- zinc-blende GaP (space group F-43m), Gd on Ga's site: DFT-r2SCAN (remark: this charge state isn't settled) distance between Gd and its nearest neighbor P in the 0 charge state 2.61 Å, displacement of Gd from the lattice site in charge state 0 0.33 Å